{"compound": "Ag2Zn5Al", "space_group": "I4/mmm", "system": "In substituting for Zn (next to 4 Ag, 2 Al and 6 Zn), 1 in 20", "method": "OFR2", "remark": "doubtful: it includes the strain energy of another functional's geometry", "substitution energy E_sub [eV]": 0.45}
{"compound": "W2SnS4Se2", "system": "2D form", "method": "SCAN", "remark": "doubtful", "ionization energy [eV]": 5.78}
{"compound": "VIn3O6", "space_group": "R3", "method": "HSE", "remark": "doubtful: it includes the strain energy of another functional's geometry", "excess enthalpy over a mechanical mixture of R-3c In2O3 and R-3c V2O3 [meV/atom]": 21.31}
{"compound": "(0 0 1)-oriented Ti3Cr2N5 surface", "space_group": "Immm", "system": "film 21.9 angstroms in thickness", "method": "MS-PBEl", "calculated band gap [eV]": 0.00}
{"compound": "(1 1 0)-oriented TaN surface", "space_group": "I41md", "system": "film 5.1 angstroms in thickness", "method": "HSE", "calculated smallest direct gap [eV]": 0.969}
{"compound": "ordered Sn0.25Si0.25Ge0.5", "space_group": "Amm2", "system": "neutral H in an interstitial position (H_i), 32-atom simulation cell, with respect to the elemental phases", "method": "LDA", "remark": "doubtful: it includes the strain energy of another functional's geometry", "energy of formation [eV]": 0.97}
{"compound": "SrSn2Ge2", "space_group": "P-3m1", "method": "r2SCAN+rVV10", "electronic DOS in a window of about ±0.2 eV centered on the Fermi energy [states/eV per atom]": 0.240}
{"compound": "(1 1 0)-oriented MgSiO3 post-perovskite surface", "system": "film 5.2 angstroms in thickness", "method": "rigid-ion Morse (force field)", "surface energy per unit area [J/m^2]": 1.37}
{"compound": "RbTi5Se8", "space_group": "C2/m", "system": "neutral vacant Se site (Va_Se) (site 3 of 4), supercell of 28 atoms", "method": "r2SCAN+D3(BJ)", "electronic DOS in a window of about ±0.4 eV centered on the Fermi energy [states/eV per atom]": 0.670}
{"compound": "La2Ti2SiO9", "space_group": "C2/m", "system": "Ca substituting for La (19-fold site), 1 in 4", "method": "HSE", "remark": "doubtful: it includes the strain energy of another functional's geometry", "substitution energy E_sub [eV]": 4.38}
{"compound": "HfTiV10", "space_group": "C2/m", "method": "PET-OMAD-S (machine-learned potential)", "polycrystalline shear modulus in the Voigt-Reuss-Hill approximation [GPa]": 26.46, "modulus of elasticity (Hill average) [GPa]": 74.95, "max. Γ phonon freq. (computed cell) [cm⁻¹]": 269.6, "Poisson's ratio (Voigt–Reuss–Hill average)": 0.416, "speed of sound (longitudinal, polycrystalline) [km/s]": 5.016, "speed of sound (shear waves, polycrystal) [km/s]": 1.899}
{"compound": "(1 0 0)-oriented Rh3GeBi2 surface", "space_group": "Cmc21", "system": "film 17.4 angstroms in thickness", "method": "HISS", "remark": "doubtful: it includes the strain energy of another functional's geometry", "surface energy per unit area [J/m^2]": 0.88}